Task: estimate the r²SCAN+rVV10 result for a surface O atom (bonded to Si, and to Si of the adsorbate; 2.5 Å below the adsorbate-free surface's top heavy atom) beside reacted trisilylamine (split into H6NSi2 (on Si) and SiH3 (on O)) on dried amorphous SiO2, with strained, exposed Si and 1.4 free OH per nm² (coverage 0.69 per nm²) (remark: one small patch, and a learned potential made the glass; the surface is metastable, as it has a lower form; other products may be lower).
Answer: bond length O-Si 1.60 Å and bond length O-Si (to the adsorbate) 1.63 Å

Q: What does HSE06 on r²SCAN geometries give for an In atom (bonded to 6 O at 2.10 to 2.26 Å) in In₂O₃ with an amorphous structure (defect-free, quenched sample 4) (remark: such values missed their lab check, which had only other elements; a learned potential made the glass)?
A: The quadrupole coupling C_Q of ¹¹⁵In is 156 MHz.

Q: What does optB88-vdW//r²SCAN+rVV10 give for the reaction O-H* + HfCp(OMe)3 → O-Hf(OMe)3* + CpH (HfCp(OMe)3 = (cyclopentadienyl)trimethoxohafnium) on native cobalt oxide, modelled as wurtzite CoO(0001) with 5.7 bridging OH/nm² (1.40 nm² cell) (remark: not checked against measurements; other bonds change too; this method nearly closes the oxide's gap)?
A: The reaction energy (from the separated reactants to the adsorbed products) is -2.28 eV, the reaction energy (from the separated reactants to the separated products) is -1.73 eV and the desorption energy of the gaseous product is 0.55 eV.

Q: What does PBE0-D3(BJ)//ωB97X-D3(BJ) give for the gas-phase reaction Si(OCH3)3(CH2CH2CH3) + Si(O)(OSiH3)3 → Si(OCH3)3(CHCH2CH3) + Si(OH)(OSiH3)3 (second reactant: a molecular model of a non-bridging oxygen, which is an Si-O radical; surface modeled: silica) (remark: not checked against measurements)?
A: The reaction enthalpy at 298 K is -102.8 kJ/mol.

Q: What does HSE06 give for P on Zr's site in monoclinic ZrO2 (P21/c) (remark: this method missed its lab check)?
A: The highest stable charge is 1 e and the lowest stable charge is -1 e.

Q: What does ωB97M-V/SMD//B3LYP-D4 give for the aqueous cleavage of the Ga-As bond of Ga(OH)2(H2O)-AsH2 (a cluster model of GaAs) by water (helped by NH3) (3 further explicit waters, etchant at 1 mol/L, hydrolysis) (remark: this method missed its lab check; the change with temperature is unreliable; the metal has fewer neighbors than in many solids, so may react far more easily than its film; the metal may hold too few waters; ωB97M-V's barriers on metals are below measured ones)?
A: The Gibbs energy barrier at 80 °C (largest rise from the reactants or any minimum reached first, even off the path) is 89.9 kJ/mol and the log10 of the Eyring rate per bond in s⁻¹ (80 °C, 1 mol/L of etchant) is -0.4.

Q: What does r2SCAN give for copper at the coincidence-lattice interface of aluminum (111) with the titanium-terminated (111) face of TiN (most stable site, one solute atom per 0.90 nm², matched at 13:12 surface cells, rotated by 16.1°, TiN strained by -1.7% and -1.7%) (remark: an idealized interface, with no sites tried inside the TiN)?
A: The shortest Cu-Al distance from the solute is 2.59 Å, the Hirshfeld magnetic moment of the Cu solute is 0.00 μB and the Voronoi volume of the Cu solute is 15.0 Å³.

Q: What does r²SCAN with HSE06 band edges + a polaron self-interaction correction give for Ta at the Si position in 4H-SiC (on the 2a site with 4 C neighbours at a mean 1.88 Å) (remark: such peaks were too low in GaN)?
A: The emission peak if radiative (hole capture at charge 0) is 2.00 eV.

Q: What does r²SCAN+rVV10//rev-vdW-DF2 give for the reaction MoO2(acac)2* → MoO(acac)2* + O* on Mo(110) precovered with 3.4 C2H5 per nm² (1.75 nm² cell, acac: acetylacetonate) (remark: the same calculation in rev-vdW-DF2 missed its lab check on clean surfaces' barriers; it binds differently on the clean surface)?
A: The energy of the transition state less that on the clean surface, both relative to the gas is 1.46 eV.

Task: estimate the ωB97X-D3(BJ) result for gaseous SnEt3Cl (name: chlorotriethyltin).
Answer: Hirshfeld charge on the Sn atom 0.51 e, Hirshfeld charge on each ethyl ligand -0.08 e and Hirshfeld charge on the Cl atom -0.27 e

Task: estimate the r²SCAN+rVV10 result for wurtzite GaN with Zn on 4.17% of the cation sites and Ti on 4.17% of the cation sites (stress-free, one quasi-random Ga44Zn2Ti2N48 cell, uniform polarization reversal through the layered hexagonal structure) (remark: not checked against measurements).
Answer: switching barrier 436.1 meV per formula unit, energy of the reversed state relative to the start, with the dopants left in place 0.8 meV per formula unit and spontaneous polarization (half the charge switched along c) 133.3 μC/cm²

Task: estimate the HSE06 ΔSCF result for a Ga atom (bonded to 1 H at 1.84 Å and 4 N at 1.98 to 2.04 Å; bonded to the added H; 4.2 Å into the Al0.25Ga0.75N from the interface at the Ga face (0001) of GaN) (the higher in binding energy of 2 such) at interstitial H (charge -1; 4.8 Å into the Al0.25Ga0.75N from the interface at the Ga face (0001) of GaN) in a stack of epitaxial Al₀.₂₅Ga₀.₇₅N constrained to the in-plane lattice of its GaN(0001) substrate (remark: atoms' shifts narrowly missed their lab check; one small model of the interface; the alloy is an ordered stand-in).
Answer: core-level Ga 2p binding-energy shift (relative to the same atom without the defect) -0.70 eV

Q: What does PBE0-D3(BJ)//ωB97X-D3(BJ) give for the gas-phase dissociative electron attachment e⁻ + SiH3(OMe) → SiH2(OMe) + H⁻ (remark: not checked against measurements)?
A: The thermochemical threshold energy at 0 K is 3.13 eV.

Task: estimate the r²SCAN-D4//ωB97X-D3(BJ) result for the gas-phase dissociative electron attachment e⁻ + TiCl3(OEt) → TiCl3 + OEt⁻ (remark: not checked against measurements).
Answer: thermochemical threshold energy at 0 K 2.67 eV

Task: estimate the rev-vdW-DF2 result for the reaction [NiCl2]2(g) + 8 SiHCl3(g) → Ni2Si(s) + 7 SiCl4(g) + 4 H2(g) (remark: this method missed its lab check, putting depositions too far uphill).
Answer: electronic reaction energy -6.35 eV, reaction free energy with each gas at 1 bar (200 °C) -6.49 eV, reaction free energy with each gas at 1 bar (300 °C) -6.49 eV and reaction free energy with each gas at 1 bar (400 °C) -6.49 eV

Task: estimate the r2SCAN result for In,Ta-codoped polar orthorhombic ZrO₂ (Pca2₁) with 6.25% In and 6.25% Ta on the cation sites (stress-free, one quasi-random Zr28In2Ta2O64 cell) (remark: not checked against measurements).
Answer: lattice constant a 5.286 Å, lattice constant b 5.063 Å and lattice constant c 5.095 Å